Simulation summary

crystal & system & functional & remark & result \\
\hline
AlN & Re-for-Al substitution, charge +4, atom: Al with 4 N at 1.85 to 2.07 Å, 3.2 Å from the defect & DFT-r2SCAN & - & net Bader charge on Al in the ground state 2.39 e; shift in the QTAIM atomic charge of Al from its value in the defect-free crystal -0.01 e \\
bare α-Al2O3(0001) & surface Al atom (bonded to 3 O, and to N of the adsorbate; 0.4 Å above the adsorbate-free surface's top heavy atom) beside intact adsorbed SiH2(NMe2)2, coverage 0.73 per nm² & r2SCAN on r2SCAN+rVV10 geometries & partly dissociated, with a bond stretched by over 18%; a bond of the surface opens & Al Bader charge (ground state) 2.46 e; Q$_{Bader}$ of Al (final state, incl. core-hole charge) 2.92 e \\